Computed values

Calculations on a H–La defect pair (H_i–La_Al) in α-alumina in R-3c (charge -1, atom: O with 3 Al at 1.74 to 1.91 Å, 1 La at 2.16 Å and 1 O at 2.27 Å, 2.0 Å from the defect) with PBEsol ΔSCF on r²SCAN geometries (remark: such values missed their lab check) yield an O 1s binding energy shift with respect to the pristine bulk of -1.23 eV.

With LAK ΔSCF on r²SCAN geometries, we obtain for an O atom (neighbours Ga at 1.79 Å (which has 4 O), Zn at 2.03 Å (4 O), In at 2.06 Å (5 O); 2.32 Å from the defect) at an O vacancy (charge +2; the missing O was bonded to 2 In, 1 Ga and 1 Zn; nearest metals Ga at 2.1 Å, In at 2.4 Å, In at 2.5 Å, Zn at 2.7 Å and In at 3.0 Å) in amorphous In-Ga-Zn oxide (In:Ga:Zn = 4:2:3) (remark: not checked against measurements; a learned potential made the glass; without the cell's charged background, about 0.2 eV higher per unit of positive charge) an O 1s XPS binding energy shift vs. the mean over O atoms in the defect-free film of 0.40 eV.

Calculations on a vacancy–Hf defect pair (V_O–Hf_Si) in alpha-quartz silica in P3_221 (charge 0, atom: O with 1 Si at 1.61 Å and 1 Hf at 1.90 Å, 1.9 Å from the defect) with r²SCAN ΔSCF (remark: such values missed their lab check) yield an O 1s binding energy shift with respect to the pristine bulk of -0.76 eV, an O 1s BE shift due to initial-state effects, relative to the perfect lattice of -0.11 eV and a final-state relaxation contribution to the O 1s BE shift from the perfect-lattice value of -0.65 eV.

Calculations on an O atom (neighbours Ga at 1.95 Å (which has 5 O), Zn at 2.00 Å (4 O), In at 2.10 Å (5 O), In at 2.35 Å (6 O)) in amorphous phase of In-Ga-Zn-O with 3:1:1 cation stoichiometry (defect-free, melt-quenched sample 2) with r²SCAN ΔSCF (remark: not checked against measurements; a learned potential made the glass) yield an O 1s XPS binding energy shift vs. the mean over O atoms in the defect-free film of 0.42 eV.

Calculations on an O atom (neighbours Ga at 1.88 Å (which has 5 O), Ga at 2.05 Å (5 O), In at 2.10 Å (5 O), In at 2.37 Å (6 O)) in amorphous In-Ga mixed oxide with a molar In-to-Ga ratio of 1:1 (defect-free, melt-quenched sample 3) with HSE06 ΔSCF on r²SCAN geometries (remark: not checked against measurements; a learned potential made the glass) yield an O 1s XPS binding energy shift vs. the mean over O atoms in the defect-free film of 0.11 eV.

Calculations on an O atom (bonded to 3 Zn at 1.95 to 2.13 Å and 1 In at 2.18 Å; 5.5 Å into the amorphous InGaZn4O7 from the interface) in a stack of bilayer of a-HfO2 on top of a-InGaZn4O7 with PBEsol ΔSCF on HSE06 geometries (remark: atoms' shifts narrowly missed their lab check; one small model of the interface) yield a core-level shift (CLS) of O 1s from its mean binding energy at interior sites of the amorphous InGaZn4O7 of 0.05 eV, an initial-state contribution to the O 1s core-level shift relative to the mean line inside the amorphous InGaZn4O7 of 0.09 eV and a final-state screening component of the O 1s XPS shift from the mean line in the bulk-like region of the amorphous InGaZn4O7 of -0.04 eV.

With HSE06 ΔSCF on r²SCAN+rVV10 geometries, we obtain for an O atom (in O2; bonded to O, and to Ge of the surface) of reacted O3 (split into O (on Si) and O2 (on Ge and Si)) on dimerized (100) surface of Si0.5Ge0.5 with (2×1) periodicity and one hydrogen atom adsorbed on each dimer atom (adsorbed at an areal density of 0.82/nm²) (remark: not checked against measurements; one random arrangement of the alloy; other products may be lower; less sure, as electrons probably drifted into a level that the hole pulls down) an O 1s XPS chemical shift referenced to the O-bonded O atom of gas-phase O3 of -5.01 eV.

With HSE06 ΔSCF on r²SCAN geometries, we obtain for an O atom (neighbours Zn at 1.93 Å (which has 4 O), Zn at 2.04 Å (4 O), Zn at 2.10 Å (3 O), In at 2.14 Å (5 O); 2.95 Å from the defect) at an O vacancy holding two H (charge 0; as two H on metals; the missing O was bonded to 3 Zn; nearest metals Zn at 1.6 Å, Zn at 2.1 Å, Zn at 2.3 Å, Zn at 3.1 Å and In at 3.7 Å) in amorphous InGaZnO4 (cooled at 270 K/ps) (remark: not checked against measurements; a learned potential made the glass) an O 1s XPS binding energy shift vs. the mean over O atoms in the defect-free film of 0.55 eV.

With r²SCAN ΔSCF, we obtain for a vacancy of O in rutile SnO2 in P42/mnm (charge 0, atom: O with 3 Sn at 2.07 to 2.08 Å, 2.9 Å from the defect) (remark: such values missed their lab check) an O 1s binding energy shift with respect to the pristine bulk of -0.05 eV, an O 1s BE shift due to initial-state effects, relative to the perfect lattice of 0.17 eV and a final-state relaxation contribution to the O 1s BE shift from the perfect-lattice value of -0.22 eV.

Calculations on an O atom (in O2S; bonded to S) of reacted SO2 (inserted into a surface Si-Si bond) on Si(100)-(2×1):Cl with Cl–Si–Si–Cl dimers (adsorbed at an areal density of 0.85/nm²) with PBEsol ΔSCF on r²SCAN+rVV10 geometries (remark: not checked against measurements; other products may be lower) yield an O 1s core-electron binding energy shift (ΔCEBE) relative to O bound to S in an isolated SO2 molecule of -3.55 eV.

With PBEsol ΔSCF on r²SCAN geometries, we obtain for an O–O defect pair (O_C–O_C) in carbon (C) in Fd-3m (charge +2, atom: O with 3 C at 1.53 Å, part of the defect) (remark: such values missed their lab check) an O 1s core-level shift with respect to the oxygen interstitial in the 0 charge state of 3.90 eV.

Calculations on an O atom (bonded to 2 Hf at 1.95 to 1.97 Å with an angle of 108°; 2.7 Å from the defect's centre; 4.3 Å into the monoclinic HfO2(010) from the electrode's outer plane) at interstitial O (2.1 Å into the monoclinic HfO2(010) from the electrode's outer plane) in a stack of metal-insulator-metal stack of monoclinic (010) HfO2 with (001) TiN electrodes with PBEsol ΔSCF on r²SCAN geometries (remark: atoms' shifts narrowly missed their lab check; one small model of the interface; the stack has a lower, rebuilt form; includes a wider rearrangement of the stack; atoms move off their sites) yield a ΔE_B(O 1s) relative to the same atom in the defect-free system of -0.70 eV, an O 1s ΔBE, initial-state part (with defect minus without, same atom) of -0.98 eV and a final-state (screening) contribution to the O 1s binding energy shift relative to the same atom in the defect-free structure of 0.28 eV.